Simulation summary

formula; symmetry; system; functional; calculated band gap [eV]; experimental value
CuAu5In2; Pmm2; +2% (010) biaxial strain, out-of-plane dimension fixed; GGA-PBEsol; 0.00; -
cubic boron monophosphide; -; -; GFN1-xTB (tight binding); 2.08; band gap = 2.0 eV (adamantine, 300 K)